Calculated properties

* Cu3Sn2Bi (P6_3/mmc), In on the Sn site (In_Sn), 1 in 12: PET-MAD-S 1.6 (machine-learned potential) energy of substitution -0.07 eV